{"compound": "β-TiBr3", "space_group": "P63/mcm", "system": "at 3 GPa", "method": "optB86b-vdW", "highest spin magnetic moment among all atomic sites [μB]": 0.136}
{"compound": "Hf₂PtS₆", "space_group": "P-3m1", "method": "rVV10", "volume per atom [Å³ per atom]": 22}
{"compound": "Ba4Sn3GeO12", "space_group": "P1", "method": "DFT-PBEsol", "computed band gap [eV]": 2.3}
{"compound": "Ta₂SiP₃", "space_group": "P-4m2", "method": "DFT-PBEsol", "computed band gap [eV]": 0.0}
{"compound": "Ba₂SrAg", "space_group": "P4mm", "method": "DFT-PBEsol", "⟨ρλ⟩ (orientational average) [10⁻¹⁶ Ω m²]": 27.20, "basal-plane resistivity scaling figure of merit (ρ0λ) [10⁻¹⁶ Ω m²]": 25.24, "ρλ along the c-axis [10⁻¹⁶ Ω m²]": 32.22, "Hill-averaged Poisson ratio": 0.249, "aggregate compressional wave velocity VP [km/s]": 2.498, "aggregate shear-wave velocity VS [km/s]": 1.444}
{"compound": "ordered Cd₀.₇₅Zn₀.₂₅Se", "space_group": "I-42m", "method": "DD-RSH-CAM", "computed Eg^dir [eV]": 2.045}
{"compound": "Sb2Al2N3P", "space_group": "P3m1", "method": "DFT-PBEsol", "density of states within about 0.2 eV of the Fermi energy [states/eV per atom]": 0.341}
{"compound": "ordered Sc₀.₅Al₀.₅N", "space_group": "P3m1", "system": "+2% biaxial strain parallel to (11-20)", "method": "RS-DDH", "computed Eg^dir [eV]": 4.481}